Simulation summary

Formula  System  Method  Remark  Solute-induced increase in specific grain boundary resistance [fΩ m²]  ASR (area-specific resistance) [fΩ m²]  Mean electron reflection probability [%]  G/A (Landauer) [×10¹⁵ S/m²]
Mg solute at the Σ9 (221)[1-10] STGB in fcc Ir  replacing Ir, 2.25 solute atoms per nm²  r2SCAN + Landauer transport  this method missed its lab check on pure metals' clean boundaries; may not be converged  0.164  0.799  61.0  0.7640
Ti at the Σ3 (112)[1-10] coherent twin boundary in bcc W  replacing W, 1.36 solute atoms per nm²  LAK + Landauer transport  the same calculation in r2SCAN missed its lab check on pure metals' clean boundaries; the solute hardly binds there; the solute's site lies off the boundary plane; the functionals differ widely on the added resistance; may not be converged  0.14  1.25  47.7  0.3825
Si at the fcc Cu Σ13(431)[-111] STGB  replacing Cu, 1.02 solute atoms per nm²  r2SCAN + Landauer transport  this method missed its lab check on pure metals' clean boundaries; may not be converged  0.030  0.172  16.6  0.9648
substitutional Al (Si site) at the (101) twin boundary of NiSi in the MnP structure  solute coverage of 0.99 nm⁻²  PBEsol + Landauer transport  the same calculation in r2SCAN missed its lab check on pure metals' clean boundaries; a lower structure may exist; may not be converged  0.19  1.80  53.2  0.2958
Ag substituting for Ti at the (113) twin boundary in C54 TiSi2  1.4 solute atoms per nm², with a the shortest axis and c the longest  PBEsol + Landauer transport  the same calculation in r2SCAN missed its lab check on pure metals' clean boundaries; may not be converged  0.35  2.01  54.6  0.2724
Ti at the Σ5 (210)[001] symmetric tilt grain boundary in fcc Al  replacing Al, 2.8 solute atoms per nm²  PBEsol + Landauer transport  the same calculation in r2SCAN missed its lab check on pure metals' clean boundaries; may not be converged  0.26  0.646  49.0  0.7597
Σ5 (210)[001] symmetric tilt GB in CsCl-type RuAl with Co on Ru sites  solute coverage of 2.51 nm⁻²  PBEsol + Landauer transport  the same calculation in r2SCAN missed its lab check on pure metals' clean boundaries; the functionals differ widely on the added resistance; what a magnetic solute adds depends strongly on the functional; may not be converged; its magnetic state is unsure  0.2  1.90  71.8  0.3786
Zn at the Σ5 (310)[001] symmetric tilt grain boundary in bcc Mo  replacing Mo, 3.19 solute atoms per nm²  LAK + Landauer transport  the same calculation in r2SCAN missed its lab check on pure metals' clean boundaries; may not be converged  0.274  0.978  53.6  0.5487